HSE06 ΔSCF run on model 3 of the SiO2/Si(001) interface, Si atom (bonded to 4 O at 1.59 to 1.61 Å; 6.1 Å into the amorphous SiO2 from the interface) in a stack (remark: atoms' shifts narrowly missed their lab check; one small model of the interface; the frozen core made Si's shifts 12% too large in test molecules; includes this model's interface dipole) finished: Si 2p BE shift (reference: mean Si⁰ peak position inside the Si layer) = 4.04 eV